Crystal, Symmetry, Case, Theory, Result
In6IrO12, "R-3, #148", -, DFT (r2SCAN), average vibrational frequency of the indium atoms 163 cm⁻¹; average vibrational frequency of the iridium atoms 201 cm⁻¹; average vibrational frequency of the oxygen atoms 430 cm⁻¹
FeWN2, "P6_3/mmc, #194", -, DFT (r2SCAN), net spin moment 0.0 μB/atom
Ca2PN3, Cmce, at 300 K, DFT (r2SCAN), frequency at which the normalised accumulated lattice thermal conductivity reaches 50% 97 cm⁻¹; frequency at which the normalised accumulated lattice thermal conductivity reaches 90% 296 cm⁻¹
NiAs-type CoSe, -, -, DFT (r2SCAN), vibrational Helmholtz free energy at 50 K 28 meV per atom; vibrational Helmholtz free energy at 100 K 24 meV per atom; vibrational Helmholtz free energy at 200 K 4 meV per atom; vibrational Helmholtz free energy at 298 K -27 meV per atom; vibrational Helmholtz free energy at 600 K -166 meV per atom; vibrational Helmholtz free energy at 1000 K -410 meV per atom